Computed values

β-pyrochlore CsW2O6, +3% biaxial (001) strain at constant perpendicular cell length by DFT-PBE (remark: doubtful: the average over energy may be far from the value at the Fermi level itself, and can even change the other way) → mean density of states in a window of roughly ±0.4 eV centred on E_F 0.504 states/eV per atom
hexagonal HfNi6Ge3Si3 (P-6m2), -1.5% (0001) biaxial strain by DFT-PBE → mean density of states in a window of roughly ±0.4 eV centred on E_F 0.571 states/eV per atom
HFeO2 (Pnma) by DFT-PBE → mean density of states in a window of roughly ±0.4 eV centred on E_F 0.527 states/eV per atom, spin polarization near the Fermi level -90.66 %, largest atomic spin magnetic moment 0.840 μ_B; vs experiment: HFeO2 (goethite, Pnma): ordered moment = 3.8 μB (for Fe)
monoclinic Pb2CGe (Cm), -2% (100) biaxial strain by DFT-r2SCAN (remark: doubtful) → mean density of states in a window of roughly ±0.4 eV centred on E_F 0.299 states/eV per atom